Simulation summary

* ScInAlN₃ (scandium indium aluminum nitride) (No. 156): r2SCAN meta-GGA volume 10.8 Å³ per atom
* Ag2CuAl9 (P4/mmm), +2.4% biaxial strain in the (001) plane: r2SCAN meta-GGA strain normal to the (001) plane -1.788 %